1. SiGe (space group P-6m2, hexagonal), (10-10) plane strained biaxially by -1.5%, remaining dimensions unchanged: PET-OMat-S (machine-learned potential) total energy per atom referenced to zero strain 5.839 meV atom⁻¹, mean in-plane stress (negative in compression) -2.914 GPa
2. InGa<sub>2</sub>Bi<sub>3</sub> (space group I-4m2, tetragonal), (001) plane strained biaxially by +3%, remaining dimensions unchanged: PET-OMAD-S (machine-learned potential) total energy per atom referenced to zero strain 14.45 meV atom⁻¹, mean in-plane stress (negative in compression) 2.143 GPa
3. YScIn<sub>2</sub>N<sub>4</sub> (space group R-3m, rhombohedral), uniaxial strain ∥ [11-20]: -4.5%, transverse dimensions constant: MACE-MPA-0 (machine-learned potential) total energy per atom referenced to zero strain 27.15 meV atom⁻¹, axial stress under uniaxial loading (tensile positive) -15.85 GPa
4. α-silicon nitride (space group P31c, trigonal), under biaxial strain of -3% in the (0001) plane: PET-OMat-S (machine-learned potential) total energy per atom referenced to zero strain 28.65 meV atom⁻¹, mean in-plane stress (negative in compression) -14.60 GPa
5. zinc-blende CdSe (space group F-43m), -1.5% biaxial strain in the (111) plane: PBEsol total energy per atom referenced to zero strain 3.809 meV atom⁻¹, mean in-plane stress (negative in compression) -1.310 GPa
6. Ir₂ZnB₂ (space group No. 139), -1.2% (001) biaxial strain: WC total energy per atom referenced to zero strain 3.768 meV atom⁻¹
7. BaPbZr<sub>2</sub>O<sub>6</sub> (space group Pmm2, orthorhombic), -1.5% strain applied along the [001] axis: MACE-MPA-0 (machine-learned potential) total energy per atom referenced to zero strain 1.877 meV atom⁻¹, axial stress under uniaxial loading (tensile positive) -2.765 GPa
8. Si2N2O (space group Cmc21), +2% biaxial strain in the (100) plane: PBE+D3(BJ) total energy per atom referenced to zero strain 7.596 meV atom⁻¹, mean in-plane stress (negative in compression) 5.155 GPa
9. In7GaTeSe7 (space group P3m1), +5.4% shear strain between [11-20] and [0001]: PBE+D3(BJ) total energy per atom referenced to zero strain 2.498 meV atom⁻¹, shear component of the stress tensor 0.451 GPa
10. AlBN2 (space group Cm), -1% biaxial strain in the (001) plane: PW91 total energy per atom referenced to zero strain 2.958 meV atom⁻¹, mean in-plane stress (negative in compression) -5.471 GPa
11. In3AlO6 (space group R3), +1.6% biaxial strain in the (0001) plane: PET-OMat-S (machine-learned potential) total energy per atom referenced to zero strain 6.448 meV atom⁻¹, mean in-plane stress (negative in compression) 5.321 GPa
12. AuCuSn2 (space group P-3m1), +3% biaxial strain in the (10-10) plane, other dimensions held: PET-MAD-S 1.6 (machine-learned potential) total energy per atom referenced to zero strain 20.33 meV atom⁻¹, mean in-plane stress (negative in compression) 4.859 GPa
13. GeSiO4 (space group Cmmm), +2% biaxial strain in the (001) plane: PBE+D3(BJ) total energy per atom referenced to zero strain 8.377 meV atom⁻¹, mean in-plane stress (negative in compression) 7.698 GPa
14. hexagonal lithium peroxide (space group P6<sub>3</sub>/mmc, hexagonal), under biaxial strain of -0.75% in the (0001) plane: r2SCAN total energy per atom referenced to zero strain 0.854 meV atom⁻¹, mean in-plane stress (negative in compression) -1.853 GPa
15. CdZnSeTe (space group Pmm2, orthorhombic), under biaxial strain of -0.8% in the (100) plane: Stillinger-Weber (force field) total energy per atom referenced to zero strain 1.005 meV atom⁻¹, mean in-plane stress (negative in compression) -0.721 GPa
16. GeBrI, sheet, +1% biaxial strain in its plane: r2SCAN total energy per atom referenced to zero strain 0.958 meV atom⁻¹, mean in-plane stress (σ<sub>xx</sub> + σ<sub>yy</sub>)/2 (negative in compression) 0.331 N/m